compound; system; functional; remark; O K-edge onset energy relative to that of the same atom in the defect-free cell [eV]; O K-edge XANES centroid shift (same atom, with defect minus without) [eV]
non-crystalline InGaZnO4; "O atom (of a hydroxyl; neighbours Ga at 2.00 Å (which has 5 O), In at 2.28 Å (5 O); H at 0.982 Å; 0.98 Å from the defect) at interstitial H (charge +1; as a hydroxyl; nearest metals Ga at 2.4 Å, In at 2.6 Å, Ga at 2.8 Å, Ga at 2.9 Å and Zn at 3.0 Å)"; r2SCAN with half a core hole; "such values missed their lab check; a learned potential made the glass; includes a lasting rearrangement of the glass"; 1.74; 1.11
indium gallium oxide (amorphous, 3 In per 1 Ga); "O atom (of a hydroxyl; neighbours Ga at 1.93 Å (which has 4 O), In at 2.23 Å (6 O); H at 0.980 Å; 0.98 Å from the defect) at interstitial H (charge +1; as a hydroxyl; nearest metals Ga at 2.5 Å, In at 2.7 Å, Ga at 2.9 Å, Ga at 3.2 Å and In at 3.2 Å)"; r2SCAN with half a core hole; "such values missed their lab check; a learned potential made the glass"; 2.24; 1.35
indium zinc oxide (amorphous, 1 In per 1 Zn); "O atom (neighbours Zn at 2.07 Å (which has 4 O), In at 2.13 Å (5 O), In at 2.14 Å (5 O), In at 2.14 Å (5 O); 2.26 Å from the defect) at an O vacancy (charge +2; the missing O was bonded to 4 In; nearest metals In at 2.3 Å, In at 2.3 Å, In at 2.3 Å, In at 2.5 Å and In at 3.3 Å)"; r2SCAN with half a core hole; "such values missed their lab check; a learned potential made the glass; the structure isn't a minimum in HSE06; includes a lasting rearrangement of the glass"; -0.20; -0.08